Calculated properties

As measured, undoped PtS (P42/mmc) has an optical gap of 0.8 eV (300 K, direct). Within r²SCAN, Cu substituting for Pt (site 2 of 3) in PtS (P42/m) (1 in 16) is found to have a calculated widest gap near the Fermi level of 0.248 eV and a calculated gap between filled and empty levels of 0.000 eV.
A neutral S monovacancy (V_S) (site 1 of 3) in Ho₃CuSiS₇ (P6₃, No. 173) (24-atom simulation cell) was studied in HISS, where its calculated widest gap near the Fermi level equals 1.939 eV, its calculated gap between filled and empty levels equals 1.939 eV, its net spin moment of the cell equals 24 μB and its largest spin moment on one atom equals 3.994 μB.